Calculated properties

CoKO<sub>3</sub>Rb (Ama2, no. 40) was studied in r2SCAN+U, where its magnetic moment equals 0.00 Bohr magnetons per atom.
AlCsF<sub>4</sub> (P4/nbm, no. 125) was studied in PBE, where its magnetic moment equals 0.00 Bohr magnetons per atom.